Crystal	Case	Theory	Remark	Result
bare W(110)	reaction HfCp(NMe2)3 → C11H22HfN3* + H* (by C-H scission; HfCp(NMe2)3 = (cyclopentadienyl)tris(dimethylamido)hafnium) at a full inhibitor layer of butanal (bound by butanal → C4H7O* + ½ H2; 4.0 per nm²), 1.48 nm² cell, gas at 10 Pa	transition-state theory on optB88-vdW//r2SCAN+rVV10	not checked against measurements; a product has no bond to the surface, and might desorb; with estimated vibrations	log10 of the backward rate constant (s⁻¹) at 250 °C -1.0
bare Ru(0001)	reaction Hf(NMe2)4 → C8H23HfN4* + H* (by C-H scission; Hf(NMe2)4 = tetrakis(dimethylamido)hafnium) at a full inhibitor layer of ethanethiol (bound by EtSH → C2H5S* + ½ H2; 6.3 per nm²), 1.57 nm² cell, gas at 10 Pa	transition-state theory on r2SCAN+rVV10	not checked against measurements; a product has no bond to the surface, and might desorb; with estimated vibrations	log10 of the backward rate constant (s⁻¹) at 250 °C -1.9
bare TiN(100)	reaction MoCl5 → MoCl4* + Cl* at a full inhibitor layer of pivalic acid (bound by tBuCOOH → C5H9O2* + ½ H2; 3.9 per nm²), 1.78 nm² cell, gas at 10 Pa	transition-state theory on rev-vdW-DF2//r2SCAN+rVV10	not checked against measurements; a product has no bond to the surface, and might desorb; an unconfirmed saddle; each molecule is taken to wait as the bound ion; the reference layer relaxed to a lower form; with estimated vibrations	log10 of the backward rate constant (s⁻¹) at 400 °C -1.3
bare Mo(110)	reaction MoO2Cl2 → MoO2Cl* + Cl* at a full inhibitor layer of butylphosphonic acid (bound by BuPO3H2 → PC4H10O3* + ½ H2; 5.9 per nm²), less one molecule per cell,, 1.54 nm² cell, gas at 10 Pa	transition-state theory on r2SCAN+rVV10	not checked against measurements; from a constrained structure, not a true saddle; other bonds change too; the reference layer relaxed to a lower form; the top may be a constrained point on the way into the layer; with estimated vibrations	log10 of the backward rate constant (s⁻¹) at 400 °C -1.3